Simulation summary

| compound | symmetry | case | functional | remark | result | experimental value |
|---|---|---|---|---|---|---|
| In2Sc4N3Sb3 | P3m1 | using the In2Al4N3Sb3 cell parameters | r2SCAN+rVV10 | - | electronic DOS in a window of about ±0.4 eV centered on the Fermi energy 0.348 states/eV per atom | - |
| Tl2Ba2CuO6 | I4/mmm | - | SCAN | doubtful | electronic DOS in a window of about ±0.4 eV centered on the Fermi energy 0.114 states/eV per atom | - |
| InNaO | P4/mmm | - | DFT (PBEsol) | - | electronic DOS in a window of about ±0.4 eV centered on the Fermi energy 0.228 states/eV per atom; max. Γ phonon freq. (computed cell) 323.1 1/cm | - |
| B2 PdMn | Pm-3m | +3% biaxial (110) strain at constant perpendicular cell length | DFT-LDA | - | electronic DOS in a window of about ±0.4 eV centered on the Fermi energy 0.622 states/eV per atom; maximum site-projected spin moment 3.892 μ_B; elastic strain energy 25.32 meV/atom; mean in-plane normal stress in the tension-positive convention 9.344 GPa | unstrained PdMn (CuAuI type, P4/mmm): ordered moment 4.4 μB (for Mn, 298 K, neutron diffraction) |
| Ru6Rh7Co | P3m1 | ε_biax = +2% in the (0001) plane | optB88-vdW | - | electronic DOS in a window of about ±0.4 eV centered on the Fermi energy 1.278 states/eV per atom; spin polarization near the Fermi level -1.45 %; maximum site-projected spin moment 1.427 μ_B | - |
| CuTe | P63/mmc | 2.5 GPa | r2SCAN+rVV10 | - | electronic DOS in a window of about ±0.4 eV centered on the Fermi energy 0.307 states/eV per atom | - |
| Pd2Se3S | Pc | at 3 GPa | DFT (PBE) | - | electronic DOS in a window of about ±0.4 eV centered on the Fermi energy 0.555 states/eV per atom | - |
| TiMn2 | P63/mmc | - | DFT (PBEsol) | - | electronic DOS in a window of about ±0.4 eV centered on the Fermi energy 1.289 states/eV per atom | - |
| NbW3Se8 | Imm2 | ε_biax = -2% in the (010) plane | GFN1-xTB (tight binding) | - | electronic DOS in a window of about ±0.4 eV centered on the Fermi energy 0.318 states/eV per atom; elastic strain energy 8.453 meV/atom; mean in-plane normal stress in the tension-positive convention -3.696 GPa | - |
| WMo2N3 | P-3m1 | ε_[1-100] = -2%, uniaxial | DFT (PBEsol) | - | electronic DOS in a window of about ±0.4 eV centered on the Fermi energy 0.453 states/eV per atom; elastic strain energy 6.882 meV/atom; uniaxial stress σ (positive in tension) -11.20 GPa | - |
| RuPdIr2Si8 | P2/m | at 2.5 GPa | optB88-vdW | - | electronic DOS in a window of about ±0.4 eV centered on the Fermi energy 0.360 states/eV per atom | - |
| NbSn3S8 | P-6m2 | using the NbSn3Se8 cell parameters | DFT-LDA | doubtful | electronic DOS in a window of about ±0.4 eV centered on the Fermi energy 0.390 states/eV per atom | - |
| RuCo2PdSi8 | Pmmm | at 8 GPa | r2SCAN meta-GGA | - | electronic DOS in a window of about ±0.4 eV centered on the Fermi energy 0.261 states/eV per atom | - |
| MnNi3O4 | P2/m | - | DFT (PBEsol) | - | electronic DOS in a window of about ±0.4 eV centered on the Fermi energy 0.415 states/eV per atom; maximum site-projected spin moment 3.686 μ_B | - |
| Si6C5 | C2/m | - | DFT (PBEsol) | - | electronic DOS in a window of about ±0.4 eV centered on the Fermi energy 0.236 states/eV per atom | - |
| TiRuO4 | P-421m | ε_biax = +1% in the (100) plane | DFT (PBEsol) | - | electronic DOS in a window of about ±0.4 eV centered on the Fermi energy 0.506 states/eV per atom; elastic strain energy 1.441 meV/atom; mean in-plane normal stress in the tension-positive convention 2.254 GPa | - |
| VW2MoS8 | P3m1 | 1 GPa | DFT (PBE) | - | electronic DOS in a window of about ±0.4 eV centered on the Fermi energy 0.151 states/eV per atom; spin polarization near the Fermi level -22.67 %; maximum site-projected spin moment 0.895 μ_B | - |
| WMoN2 | C2/m | ε_[010] = -1%, uniaxial | revPBE | doubtful: the average over energy may be far from the value at the Fermi level itself, and can even change the other way | electronic DOS in a window of about ±0.4 eV centered on the Fermi energy 0.459 states/eV per atom | - |
| NbWMo2S8 | Pmm2 | shear strain of +3% between the [100] and [001] directions | r2SCAN+D3(BJ) | - | electronic DOS in a window of about ±0.4 eV centered on the Fermi energy 0.270 states/eV per atom; elastic strain energy 4.113 meV/atom; shearing stress 2.458 GPa | - |
| FeNbTe4 | Pm | ε_biax = +3% in the (001) plane | RPBE | - | electronic DOS in a window of about ±0.4 eV centered on the Fermi energy 0.742 states/eV per atom | - |
| TaSTe | F-43m | - | DFT (PBEsol) | doubtful | electronic DOS in a window of about ±0.4 eV centered on the Fermi energy 0.632 states/eV per atom | - |
| W2Mo2BP | P21 | - | r2SCAN meta-GGA | - | electronic DOS in a window of about ±0.4 eV centered on the Fermi energy 0.490 states/eV per atom | - |
| CoPtAl2 | P2/m | +2.25% shear strain between [100] and [010] | r2SCAN meta-GGA | - | electronic DOS in a window of about ±0.4 eV centered on the Fermi energy 0.386 states/eV per atom | - |
| Au5Pd3Sn8 | P-3m1 | ε_biax = +1.5% in the (0001) plane | r2SCAN meta-GGA | - | electronic DOS in a window of about ±0.4 eV centered on the Fermi energy 0.382 states/eV per atom; elastic strain energy 4.237 meV/atom; mean in-plane normal stress in the tension-positive convention 2.027 GPa | - |